Q: What does HSE06 on r2SCAN geometries give for an In atom (neighbours O at 2.06, 2.10, 2.13, 2.18 and 2.29 Å; H at 2.18 Å; nearest metal Zn at 3.16 Å; 2.18 Å from the defect) at interstitial H (charge 0; as H on metal; nearest metals Zn at 1.7 Å, In at 2.2 Å, Zn at 2.5 Å, Ga at 2.8 Å and In at 3.1 Å) in a-InGaZnO4 at a low density of 5.24 g/cm³ (remark: a learned potential made the glass; the structure isn't a minimum in HSE06; this form is never the stable one in HSE06)?
A: The local s spin magnetization inside the PAW sphere is -0.005 electrons, the p-electron spin moment of the atom within its PAW sphere is -0.002 electrons and the l = 2 spin population in the atom's PAW augmentation sphere is 0.010 electrons.

Q: What does LAK on r2SCAN geometries give for an In atom (neighbours O at 2.12, 2.13, 2.17 and 2.26 Å; nearest metal In at 3.16 Å; 2.06 Å from the defect) with the most spin in its sphere at an O vacancy (charge +1; the missing O was bonded to 2 In and 1 Zn; nearest metals In at 2.1 Å, In at 2.3 Å, Zn at 2.3 Å, In at 3.0 Å and In at 3.2 Å) in a-InGaZnO (In:Ga:Zn = 2:1:3) (remark: a learned potential made the glass; this form is never the stable one in HSE06)?
A: The local s spin magnetization inside the PAW sphere is 0.114 electrons, the p-electron spin moment of the atom within its PAW sphere is 0.081 electrons and the l = 2 spin population in the atom's PAW augmentation sphere is 0.004 electrons.

Task: estimate the LAK on r2SCAN geometries result for an O atom (neighbours Ga at 1.84 Å (which has 4 O), Zn at 1.95 Å (3 O), In at 2.10 Å (5 O); 2.49 Å from the defect) at an O vacancy holding two H (charge +1; as two H on metals; the missing O was bonded to 4 Zn; nearest metals Zn at 1.8 Å, Zn at 1.9 Å, Zn at 1.9 Å, Zn at 2.1 Å and Ga at 3.5 Å) in amorphous In-Ga-Zn oxide (In:Ga:Zn = 5:1:6) (remark: a learned potential made the glass; the structure isn't a minimum in HSE06; this form is never the stable one in HSE06).
Answer: local s spin magnetization inside the PAW sphere 0.002 electrons and p-electron spin moment of the atom within its PAW sphere 0.030 electrons

Q: What does r²SCAN give for an In atom (neighbours O at 2.05, 2.10, 2.11, 2.19 and 2.21 Å; nearest metal Zn at 2.98 Å; 5.01 Å from the defect) at an O vacancy holding one H (charge 0; as H on metal; the missing O was bonded to 3 In and 1 Ga; nearest metals In at 2.0 Å, Ga at 2.1 Å, In at 2.2 Å, In at 2.3 Å and Zn at 3.2 Å) in a-InGaZnO (In:Ga:Zn = 3:1:2) (remark: a learned potential made the glass; it may ionize in a larger cell; this form is never the stable one in HSE06)?
A: The local s spin magnetization inside the PAW sphere is 0.002 electrons, the p-electron spin moment of the atom within its PAW sphere is 0.002 electrons and the l = 2 spin population in the atom's PAW augmentation sphere is 0.000 electrons.

Q: What does r²SCAN give for an In atom (neighbours O at 2.06, 2.07, 2.11, 2.15 and 2.23 Å; nearest metal Ga at 3.08 Å; 3.52 Å from the defect) at an O vacancy (charge +1; the missing O was bonded to 4 Ga; nearest metals Ga at 1.9 Å, Ga at 2.2 Å, Ga at 2.3 Å, Ga at 2.4 Å and Ga at 3.5 Å) in In-Ga-O in the amorphous phase (In:Ga at. ratio 1:5) (remark: a learned potential made the glass; it may ionize in a larger cell; this form is never the stable one in HSE06)?
A: The local s spin magnetization inside the PAW sphere is 0.004 electrons, the p-electron spin moment of the atom within its PAW sphere is 0.000 electrons and the l = 2 spin population in the atom's PAW augmentation sphere is 0.000 electrons.

Q: What does HSE06 on r2SCAN geometries give for an O atom (neighbours In at 2.06 Å (which has 5 O), In at 2.11 Å (4 O), In at 2.13 Å (5 O); 3.67 Å from the defect) at an O vacancy (charge +1; the missing O was bonded to 3 In; nearest metals In at 1.9 Å, In at 2.1 Å, In at 2.7 Å, Zn at 3.2 Å and In at 3.6 Å) in a-InGaZnO (In:Ga:Zn = 3:1:1) (remark: a learned potential made the glass; this form is never the stable one in HSE06)?
A: The local s spin magnetization inside the PAW sphere is 0.003 electrons and the p-electron spin moment of the atom within its PAW sphere is 0.044 electrons.

Q: What does HSE06 on r2SCAN geometries give for an O atom (neighbours Ga at 1.86 Å (which has 5 O), Ga at 1.86 Å (5 O), Ga at 1.90 Å (5 O); H at 2.23 Å; 2.23 Å from the defect) at interstitial H (charge 0; as unbonded H; nearest metals Ga at 2.4 Å, Ga at 2.7 Å, Ga at 2.8 Å, Ga at 2.9 Å and Ga at 3.0 Å) in amorphous Ga2O3 (remark: a learned potential made the glass; this form is never the stable one in HSE06)?
A: The local s spin magnetization inside the PAW sphere is 0.005 electrons and the p-electron spin moment of the atom within its PAW sphere is 0.047 electrons.

Q: What does LAK on r2SCAN geometries give for an In atom (neighbours O at 2.07, 2.09, 2.11, 2.15 and 2.34 Å; nearest metal Ga at 3.10 Å; 6.45 Å from the defect) at an O vacancy holding one H (charge 0; as H on metal; the missing O was bonded to 1 In and 2 Ga; nearest metals Ga at 1.9 Å, Ga at 1.9 Å, Zn at 3.0 Å, Ga at 3.1 Å and Ga at 3.2 Å) in a-InGaZnO (In:Ga:Zn = 1:2:1) (remark: a learned potential made the glass; this form is never the stable one in HSE06)?
A: The local s spin magnetization inside the PAW sphere is 0.005 electrons, the p-electron spin moment of the atom within its PAW sphere is 0.006 electrons and the l = 2 spin population in the atom's PAW augmentation sphere is 0.007 electrons.

Task: estimate the LAK on r2SCAN geometries result for an O atom (neighbours Zn at 1.90 Å (which has 3 O), In at 2.07 Å (5 O), In at 2.07 Å (4 O); 3.07 Å from the defect) at an O vacancy (charge +1; the missing O was bonded to 1 In and 3 Zn; nearest metals Zn at 1.6 Å, Zn at 1.9 Å, In at 2.5 Å, Zn at 3.2 Å and Zn at 3.5 Å) in a-InGaZnO (In:Ga:Zn = 2:1:2) (remark: a learned potential made the glass; this form is never the stable one in HSE06).
Answer: local s spin magnetization inside the PAW sphere 0.003 electrons and p-electron spin moment of the atom within its PAW sphere 0.033 electrons

Q: What does LAK on r2SCAN geometries give for an O atom (neighbours Ga at 1.91 Å (which has 3 O), Zn at 2.00 Å (5 O), In at 2.17 Å (5 O), In at 2.33 Å (5 O); 3.26 Å from the defect) at an O vacancy (charge +1; the missing O was bonded to 2 In and 1 Ga; nearest metals Ga at 2.0 Å, In at 2.3 Å, In at 2.7 Å, Zn at 3.6 Å and Ga at 3.8 Å) in a-InGaZnO (In:Ga:Zn = 10:1:1) (remark: a learned potential made the glass; this form is never the stable one in HSE06)?
A: The local s spin magnetization inside the PAW sphere is 0.005 electrons and the p-electron spin moment of the atom within its PAW sphere is 0.031 electrons.

Task: estimate the r²SCAN result for an O atom (neighbours Ga at 1.89 Å (which has 4 O), Zn at 1.90 Å (3 O), Ga at 1.93 Å (4 O); 2.42 Å from the defect) at an O vacancy (charge +1; the missing O was bonded to 1 In, 2 Ga and 1 Zn; nearest metals Ga at 1.8 Å, Ga at 1.9 Å, In at 2.2 Å, Zn at 2.2 Å and In at 3.7 Å) in a-InGaZnO (In:Ga:Zn = 2:1:1) (remark: a learned potential made the glass; this form is never the stable one in HSE06).
Answer: local s spin magnetization inside the PAW sphere 0.006 electrons and p-electron spin moment of the atom within its PAW sphere 0.041 electrons

Task: estimate the r²SCAN result for an In atom (neighbours O at 2.07, 2.09, 2.10 and 2.18 Å; nearest metal Zn at 3.00 Å; 2.02 Å from the defect) at an O vacancy (charge +1; the missing O was bonded to 1 In, 1 Ga and 1 Zn; nearest metals Ga at 1.6 Å, In at 2.0 Å, Zn at 2.4 Å, Zn at 3.2 Å and Zn at 3.3 Å) in a-InGaZnO (In:Ga:Zn = 1:1:2) (remark: a learned potential made the glass; this form is never the stable one in HSE06).
Answer: local s spin magnetization inside the PAW sphere 0.022 electrons, p-electron spin moment of the atom within its PAW sphere 0.021 electrons and l = 2 spin population in the atom's PAW augmentation sphere 0.012 electrons

Q: What does HSE06 on r2SCAN geometries give for a Ga atom (neighbours O at 1.81, 1.82, 1.84 and 1.89 Å; nearest metal Zn at 2.79 Å; 4.6 Å from the defect) at an O vacancy (charge +1; the missing O was bonded to 1 In, 1 Ga and 1 Zn; nearest metals Ga at 1.7 Å, In at 2.1 Å, Zn at 2.4 Å, In at 3.5 Å and In at 3.5 Å) in amorphous In-Ga-Zn oxide (In:Ga:Zn = 1:1:4) (remark: a learned potential made the glass; it may ionize in a larger cell; this form is never the stable one in HSE06)?
A: The local s spin magnetization inside the PAW sphere is 0.004 electrons, the p-electron spin moment of the atom within its PAW sphere is 0.006 electrons and the l = 2 spin population in the atom's PAW augmentation sphere is 0.002 electrons.

Task: estimate the HSE06 on r2SCAN geometries result for an O atom (neighbours Ga at 1.86 Å (which has 4 O), Zn at 1.92 Å (4 O), Zn at 2.15 Å (4 O), Zn at 2.27 Å (4 O); 2.61 Å from the defect) at an O vacancy (charge +1; the missing O was bonded to 4 Zn; nearest metals Zn at 1.7 Å, Zn at 2.1 Å, Zn at 2.1 Å, Zn at 2.6 Å and Zn at 3.2 Å) in Ga-Zn-O in the amorphous phase (Ga:Zn at. ratio 1:2) (remark: a learned potential made the glass; this form is never the stable one in HSE06).
Answer: local s spin magnetization inside the PAW sphere 0.011 electrons and p-electron spin moment of the atom within its PAW sphere 0.033 electrons

Task: estimate the HSE06 on r2SCAN geometries result for an O atom (neighbours Zn at 1.98 Å (which has 5 O), Zn at 2.00 Å (4 O), Zn at 2.01 Å (4 O), Zn at 2.01 Å (4 O); 2.49 Å from the defect) at interstitial H (charge 0; as H on metal; nearest metals Zn at 1.8 Å, Zn at 1.8 Å, Zn at 2.7 Å, Zn at 2.9 Å and Zn at 2.9 Å) in amorphous Ga-Zn oxide (Ga:Zn = 1:5) (remark: a learned potential made the glass; this form is never the stable one in HSE06).
Answer: local s spin magnetization inside the PAW sphere 0.004 electrons and p-electron spin moment of the atom within its PAW sphere 0.119 electrons

Q: What does HSE06 on r2SCAN geometries give for an In atom (neighbours O at 2.13, 2.13, 2.17, 2.23, 2.30 and 2.51 Å; nearest metal In at 3.16 Å; 5.2 Å from the defect) at an O vacancy (charge +1; the missing O was bonded to 4 In; nearest metals In at 2.0 Å, In at 2.4 Å, In at 2.6 Å, In at 2.6 Å and Zn at 3.3 Å) in a-InGaZnO (In:Ga:Zn = 5:1:3) (remark: a learned potential made the glass; it may ionize in a larger cell)?
A: The local s spin magnetization inside the PAW sphere is 0.004 electrons, the p-electron spin moment of the atom within its PAW sphere is 0.001 electrons and the l = 2 spin population in the atom's PAW augmentation sphere is 0.000 electrons.